Calculations on an In atom (bonded to 6 O at 2.08 to 2.27 Å) in amorphous InGaZnO4 (cooled at 3 K/ps) (defect-free, quenched sample 7) with LAK on r2SCAN geometries (remark: such values missed their lab check, which had only other elements; a learned potential made the glass; the sign means little, as η is near 1) yield a C_Q(¹¹⁵In) of -173 MHz.